Calculated properties

formula	case	theory	remark	result
freestanding (010)-oriented monoclinic HfO$_{2}$ (P21/c) thin film with a thickness of 6 cation layers	relaxed in-plane lattice parameters, as-cut surface areas, clean surfaces	r²SCAN+rVV10	not checked against measurements	interlayer separation Δz between cation planes 1 and 2 (plane 1 at the surface, two-face average) 2.406 Å; interlayer separation Δz between cation planes 2 and 3 (plane 1 at the surface, two-face average) 2.662 Å; interlayer separation Δz between cation planes 3 and 4 (plane 1 at the surface, two-face average) 2.593 Å
freestanding ($\bar{1}$11)-oriented monoclinic Hf$_{0.5}$Zr$_{0.5}$O$_{2}$ (P21/c) thin film with a thickness of 8 cation layers	alternating Hf/Zr atomic layers, clean surfaces	r²SCAN+rVV10	not checked against measurements	distance between cation planes 1 and 2, counting from the side with the higher vacuum potential 3.159 Å; distance between cation planes 2 and 3, counting from the side with the higher vacuum potential 3.149 Å; distance between cation planes 3 and 4, counting from the side with the higher vacuum potential 3.149 Å; distance between cation planes 4 and 5, counting from the side with the higher vacuum potential 3.149 Å; distance between cation planes 5 and 6, counting from the side with the higher vacuum potential 3.150 Å; distance between cation planes 6 and 7, counting from the side with the higher vacuum potential 3.151 Å
free-standing (011) slab of polar orthorhombic (Pca21) ZrO$_{2}$ with 8 cation layers	c-axis polarization, 1 NH$_{3}$ added to each side of the slab, in-plane cell area 38 Å²	r²SCAN+rVV10	not checked against measurements; it may have no barrier to the lower form; only metastable	out-of-plane distance between metal-ion layers 1 and 2, numbered from the positively poled face 1.452 Å; out-of-plane distance between metal-ion layers 2 and 3, numbered from the positively poled face 1.996 Å; out-of-plane distance between metal-ion layers 3 and 4, numbered from the positively poled face 1.725 Å; out-of-plane distance between metal-ion layers 4 and 5, numbered from the positively poled face 1.901 Å; out-of-plane distance between metal-ion layers 5 and 6, numbered from the positively poled face 1.697 Å; out-of-plane distance between metal-ion layers 6 and 7, numbered from the positively poled face 1.934 Å
freestanding (100)-oriented rutile TiO$_{2}$ (P42/mnm) film 6 cation layers thick	2×2 supercell, 3 H$_{2}$O adsorbed on each surface per 54 Å² cell	r²SCAN+rVV10	not checked against measurements	interlayer separation Δz between cation planes 1 and 2 (plane 1 at the surface, two-face average) 2.261 Å; interlayer separation Δz between cation planes 2 and 3 (plane 1 at the surface, two-face average) 2.330 Å; interlayer separation Δz between cation planes 3 and 4 (plane 1 at the surface, two-face average) 2.273 Å
a free-standing (01-12) film of 3 cation layers cut from α (corundum, R-3c) Al2O3	indexed on a 4.8 × 4.8 × 13.0 Å cell, bare	r²SCAN+rVV10	not checked against measurements	distance between cation planes 1 and 2, counting from the side with the higher vacuum potential 1.941 Å; distance between cation planes 2 and 3, counting from the side with the higher vacuum potential 1.283 Å